{"compound": "CsCuHfTe3", "space_group": "Cmcm", "method": "PBE", "formation energy from the elements [eV atom⁻¹]": -0.8}